## diamond cubic Si (space group Fd-3m), interstitial N next to interstitial N, charge 0, C2h symmetry, local vibrational mode: the 2nd highest of 8, shared by the defect's N and N
PBEsol at r2SCAN's lattice results
ω_harm (64-site cell, 1 k-point): 957 cm⁻¹

## alpha-cristobalite SiO₂ (101) surface carrying 4.9 × 10¹⁴ single silanols/cm², band of the O-H stretch of weakly hydrogen-bonded OH bonded to Si (2 modes per cell) at the reacting site after the step O-H* + Si(nPr)(OMe)3 → O-Si(nPr)(OMe)2* + MeOH, 1.6 nm² supercell
r2SCAN+rVV10 results
remark: such values missed their lab check in r2SCAN+rVV10; the product may have lower forms
ω_harm (intensity-weighted mean): 3726 cm⁻¹
harmonic band position after H → D exchange: 2714 cm⁻¹

## hydroxylated monoclinic HfO2(001), with 7.6 bridging OH per nm², band of the bend of OH bonded to two Hf (the 2nd highest in wavenumber of 3 such; one mode per cell) at the reacting site before the step O-H* + SiMe3(NMe2) → O-SiMe3* + HNMe2, 1.1 nm² cell
rev-vdW-DF2 results
remark: such values missed their lab check in r2SCAN+rVV10
harmonic frequency: 689 cm⁻¹

## β-Si₃N₄(0001) functionalized with NH₂ at 6.0/nm² and NH at 6.0/nm², band of the rock of NH2 bonded to Si (the lower in wavenumber of 2 such; one mode per cell) at the reacting site after the step N-MoF5* + N2H4 → N-MoF4(NHNH2)* + HF (earlier: MoF6 binds at N-H and loses F as HF; one surface proton had also moved), 1.5 nm² supercell
rev-vdW-DF2 results
remark: such values missed their lab check in r2SCAN+rVV10; the product may have lower forms; less sure, as it couples to atoms that were held
harmonic frequency: 754 cm⁻¹